Calculated properties

Formula & Space group & Case & Theory & Remark & Result \\
\hline
ordered Ga$_{0.5}$Al$_{0.5}$As$_{0.75}$Sb$_{0.25}$ & R3m, rhombohedral & neutral point defect Vac$_{\mathrm{As}}$ (next to 4 Al), simulation box of 32 atoms & WC & doubtful & net spin magnetisation per cell 0.091 μB; highest spin moment of any atom 0.006 μB \\
ordered MoS$_{0.5}$SeTe$_{0.5}$ & P3m1, trigonal & point defect I$_{\mathrm{S}}$, sublattice concentration 1/4 & PBE+D3(BJ) & doubtful & net spin magnetisation per cell 0.213 μB; highest spin moment of any atom 0.051 μB \\
InGaMgO4 & R3m & Li substituting for Mg, 1 in 4 & optB88-vdW & - & net spin magnetisation per cell 1 μB; highest spin moment of any atom 0.197 μB \\
GeSi$_{2}$N$_{4}$ & I-42d, tetragonal & neutral point defect N$_{\mathrm{i}}$, simulation box of 28 atoms & PBE & - & net spin magnetisation per cell 1 μB; highest spin moment of any atom 0.324 μB \\
ordered MoS$_{1.5}$Se$_{0.5}$ & P-1, triclinic & point defect In$_{\mathrm{Mo}}$ (next to 4 S and 2 Se), sublattice concentration 1/8 & PBE+D3(BJ) & doubtful: the moment doesn't fit the electron count, so bands are partly filled on this k-mesh & net spin magnetisation per cell 0.564 μB; highest spin moment of any atom 0.122 μB \\
Al$_{2}$Se$_{3}$ & R3, rhombohedral & neutral point defect Vac$_{\mathrm{Al}}$ (3-fold site), simulation box of 30 atoms & LDA & doubtful & net spin magnetisation per cell 0.000 μB; highest spin moment of any atom 0.000 μB \\
ordered Hf$_{0.25}$Ti$_{0.75}$O$_{2}$ & P-4m2, tetragonal & point defect Nb$_{\mathrm{Ti}}$ (site 2 of 2), 8.33% Nb doping & PBE & doubtful & net spin magnetisation per cell 0.335 μB; highest spin moment of any atom 0.054 μB \\
ordered Sc$_{0.8}$Al$_{0.2}$N & C2/m, monoclinic & neutral point defect Vac$_{\mathrm{Sc}}$ (site 1 of 2), simulation box of 30 atoms & TPSS & doubtful & net spin magnetisation per cell 1.069 μB \\
Al$_{4}$N$_{3}$P & Pm, monoclinic & point defect C$_{\mathrm{N}}$ (site 1 of 3), 1 in every 12, with +1.5% equibiaxial strain parallel to (001) in the ordered crystal's frame & PBE+D3(BJ) & doubtful & net spin magnetisation per cell 0.272 μB; highest spin moment of any atom 0.051 μB \\
ordered In$_{0.2}$Ga$_{0.8}$P & Imm2, orthorhombic & neutral point defect Vac$_{\mathrm{P}}$ (next to 2 Ga and 2 In), simulation box of 30 atoms & LDA & doubtful & net spin magnetisation per cell 0.000 μB; highest spin moment of any atom 0.000 μB \\
In3GaTe2Se2 & P3m1 & As substituting for Te (next to 3 Ga), 1 in 8 & PBE+D3(BJ) & doubtful: the moment doesn't fit the electron count, so bands are partly filled on this k-mesh & net spin magnetisation per cell 0.544 μB; highest spin moment of any atom 0.029 μB \\
Y$_{2}$PF$_{3}$ & Cmmm, orthorhombic & neutral point defect Vac$_{\mathrm{P}}$, simulation box of 24 atoms & LDA & doubtful: the moment doesn't fit the electron count, so bands are partly filled on this k-mesh & net spin magnetisation per cell 0.555 μB; highest spin moment of any atom 0.037 μB \\